compound & space group & system & functional & remark & substitution energy [eV] \\
\hline
rock-salt PaN & - & substitutional Ta impurity at the Pa site, 1 in 27 & DFT (r2SCAN) & - & 1.79 \\
B1 CdS & - & substitutional Cu impurity at the Cd site, 1 in 16 & MACE-MPA-0 (machine-learned potential) & - & 1.38 \\
monoclinic Si$_3$CGe$_2$ & Cm & substitutional B impurity at the C site (site 1 of 2), 1 in 6 & DFT-PBEsol & - & -0.96 \\
cubic PbCdLi$_2$ & Fm$\bar{3}$m & substitutional Mg impurity at the Cd site, 1 in 8 & DFT-PBE & doubtful: it includes the strain energy of another functional's geometry & 0.06 \\
NbWSe3Te & P3m1 & Sb substituting for Se (site 3 of 3), under -1% of biaxial strain in the (0001) plane, 1 in 12 & PET-OMAD-S (machine-learned potential) & doubtful: it includes the strain energy of another functional's geometry & 1.48 \\
C15 Ni$_2$Zr & - & substitutional Pt impurity at the Ni site, 1 in 16 & PET-OMat-S (machine-learned potential) & - & -0.97 \\
trigonal SnCSi & P3m1 & substitutional Sb impurity at the Sn site (4-fold site), 1 in 8 & PET-MAD-S 1.6 (machine-learned potential) & - & 0.92 \\
cubic AlAg$_2$Mg & Fm$\bar{3}$m & substitutional Pd impurity at the Ag site, 1 in 16 & DFT (r2SCAN) & doubtful: it includes the strain energy of another functional's geometry & -1.56 \\
monoclinic ordered In$_{0.4}$Ga$_{0.2}$Al$_{0.4}$P & Cm & substitutional S impurity at the P site (site 3 of 5), 1 in 15 & DFT (r2SCAN) & - & 0.58 \\
triclinic ordered CdS$_{0.5}$Se$_{0.5}$ & P1 & substitutional As impurity at the S site (site 1 of 3), 1 in 6 & SevenNet-l3i5 (machine-learned potential) & - & 1.58 \\
α-quartz BeF$_2$ & P3$_1$21 & substitutional Ga impurity at the Be site, 1 in 9 & MACE-MPA-0 (machine-learned potential) & - & 4.14 \\
rhombohedral ordered Ge$_{1.5}$Si$_{1.5}$C & R3m & substitutional Sb impurity at the Si site (next to 3 C and 1 Si), 1 in 12 & DFT (LDA) & doubtful: it includes the strain energy of another functional's geometry & 1.22 \\
tetragonal Ge & P4$_3$2$_1$2 & substitutional P impurity (site 1 of 2), 1 in 24 & DFT (r2SCAN) & doubtful: it includes the strain energy of another functional's geometry & 0.56 \\
trigonal ordered Hf$_{0.5}$Zr$_{0.5}$S$_{1.5}$Se$_{0.5}$ & P3m1 & substitutional P impurity at the Se site (next to 3 Hf), 1 in 6 & PBE+D3(BJ) & - & 2.16 \\
trigonal ordered SnSi$_{1.5}$Ge$_{0.5}$C$_2$ & P3m1 & substitutional P impurity at the C site (next to 3 Si and 1 Sn), 1 in 16 & DFT-PBE & - & -0.66 \\
CdI2-type MgBr$_2$ & - & substitutional Te impurity at the Br site, under -0.5% of biaxial strain in the (0001) plane, 1 in 18 & MACE-MPA-0+D3(BJ) (machine-learned potential) & - & 2.84 \\
HfTi4N5 & R-3m & Pb substituting for Hf, 1 in 4 & DFT (r2SCAN) & doubtful & 8.14 \\
triclinic GeSi$_2$ & P1 & substitutional Ga impurity at the Si site (site 4 of 8), 1 in 16 & DFT (r2SCAN) & - & 0.43 \\
triclinic GaInS$_3$ & P1 & substitutional Sn impurity at the In site (4-fold site), 1 in 6 & vdW-DF-C09 & doubtful: it includes the strain energy of another functional's geometry & 1.49 \\
hexagonal WNbS$_2$Se$_2$ & P$\bar{6}$m2 & substitutional vanadium impurity at the Nb site, 1 in 4 & PBE+D3(BJ) & - & 0.36 \\
tetragonal MoReO$_6$ & P4mm & substitutional vanadium impurity at the Mo site, 1 in 4 & DFT (r2SCAN) & doubtful & -0.59 \\
Sc2GaN3 & P-3m1 & Si substituting for Ga, 1 in 4 & DFT (LDA) & doubtful: it includes the strain energy of another functional's geometry & -0.83 \\
wurtzite AlN & - & substitutional Pb impurity at the Al site, under -1.5% of biaxial strain in the (0001) plane, 1 in 18 & MACE-MPA-0 (machine-learned potential) & - & 6.29 \\
InRu & Pm-3m & Sc substituting for In, 1 in 16 & PET-OMat-S (machine-learned potential) & - & -1.74 \\